compound, space group, method, remark, RPBE-calculated adsorption energy E_ads for CO [eV]
CoCuGa3(11-20) surface, "P-3m1, No. 164", RPBE, -, -1.56
MgPd2Ga2Sn(0001) surface, "R3m, No. 160", RPBE, relaxed again to a volume 11% larger than its try's, -0.50
Ba2Rh5B4(010) surface, "Fmmm, No. 69", RPBE, -, -2.23